{"formula": "Li2MgGeO4 (lithium magnesium germanate)", "sg": "Pmn2_1", "xc": "HSE", "E_form [eV per atom]": -2.25}